DFT results

According to HSE12s, Ru4O5 (space group Cmcm, #63) has a calculated energy band gap of 0.00 eV. At the hybrid DFT (HSE06) level, Mg3Mn3Se2Te4 (space group P3m1, #156) shows a calculated energy band gap of 1.58 eV. At the hybrid DFT (HSE06) level, WAlO4 (space group Cmmm, #65) (+1.5% biaxial strain in the (001) plane) shows a calculated energy band gap of 0.00 eV. According to HSEsol, MgLaIrGe2 (space group I-4m2, #119) (+3.6% uniaxial strain along [001], other dimensions held) has a calculated energy band gap of 0.00 eV. According to BEEF-vdW, GaAl4N2P3 (space group R3m, #160) (-0.8% biaxial strain in the (10-10) plane) has a calculated energy band gap of 0.00 eV. At the DFT-PBEsol level, Mn2Fe3Pt2Ni (space group Pmm2, #25) (remark: not the ground state; doubtful: it relaxed to a cell whose proportions differ from the given one's by over 8%) shows a calculated energy band gap of 0.00 eV. According to DFT (r2SCAN), Ca2CoZnO2S2 (space group P3m1) has a calculated energy band gap of 0.99 eV. At the PBEsol0 level, C18H16N2O4 (space group P-1) (-3% biaxial strain in the (100) plane) shows a calculated energy band gap of 4.20 eV. In experiments on unstrained AgGaO2 (α, delafossite, R-3m), the band gap is 2.38 eV. According to hybrid DFT (HSE06), α-AgGaO2 (space group R-3m, #166) (+0.75% biaxial strain in the (0001) plane) has a calculated energy band gap of 2.03 eV. According to BEEF-vdW, Au4Al5 (space group P-1, #2) has a calculated energy band gap of 0.00 eV. According to DFT-PBEsol, Cr2P (space group Fm-3m, #225) has a calculated energy band gap of 0.00 eV. According to SCAN, In3Al2P3As2 (space group R3m, #160) (at 2 GPa) has a calculated energy band gap of 1.16 eV. At the DFT (LDA) level, PdPt2NiGe2 (space group P3m1) (-1.5% uniaxial strain along [1-100]) shows a calculated energy band gap of 0.00 eV. At the hybrid DFT (HSE06) level, Zr6AuBi2 (space group P-62m, #189) shows a calculated energy band gap of 0.00 eV. According to HISS, LuAuPd4 (space group F-43m, #216) has a calculated energy band gap of 0.00 eV. At the optB88-vdW+SOC level, Co4Ga (space group I4/m, #87) shows a calculated energy band gap of 0.00 eV. At the hybrid DFT (HSE06) level, Ag2ZnSnS4 (space group I-42m, #121) shows a calculated energy band gap of 1.44 eV. At the HSE06+D3(BJ) level, InB7P6As2 (space group P3m1, #156) (+0.8% biaxial strain in the (0001) plane) shows a calculated energy band gap of 0.00 eV. At the HISS level, Zr2Fe2Cu (space group C2/c) shows a calculated energy band gap of 0.00 eV. At the DFT-PBEsol level, Ta3MoCo2Cu2 (space group P4mm, #99) shows a calculated energy band gap of 0.00 eV. At the PBEsol+DMFT level, K2CdTiO4 (space group I-4, #82) (+3.38% shear strain between [001] and [110]) shows a calculated energy band gap of 4.92 eV. According to r²SCANh, PbMg7S6Se2 (space group P3m1) has a calculated energy band gap of 2.34 eV. At the LC-ωPBE level, Y3AlTe6 (space group R-3, #148) (at 2 GPa) shows a calculated energy band gap of 4.95 eV. According to r²SCAN+rVV10, Cu4AlGa3O8 (space group P1, #1) has a calculated energy band gap of 0.33 eV.